First-principles data

When the (0001) surface of Ta2V3Os (space group P63/mmc) is calculated with learned potential, on a structure that it relaxed and DFT didn't, the adsorption energy of CO by a learned potential, on a structure that it relaxed and DFT didn't is -2.74 eV.

We ran HSE06 on cubic Cd12Zn3GeSe16 (space group I-43m) and found that its computed band gap is 1.26 eV.